Computed values

With MACE-MPA-0 (machine-learned potential), we obtain for Cd₂Hg₂SSe₃ (#38) a shear modulus (Hill average) of 12.89 GPa, a Young's modulus (Hill average) of 34.96 GPa, a highest zone-centre vibration of the computed cell of 231.8 cm⁻¹, an energy of mixing from Cd4SSe3 and Hg4SSe3 in the Amm2 structure of 3.315 meV/atom, a Poisson's ratio (Hill average) of 0.356 and a longitudinal speed of sound in a polycrystal of 3.034 km/s.
Calculations on a (112̄0)-oriented surface of Mn₃Co₃Si₂ (#160) (3.9 Å film) with PBEsol (remark: doubtful: the cells may be in different spin or electronic states, so their differences needn't come from the stated change) yield a work function of 4.4 eV.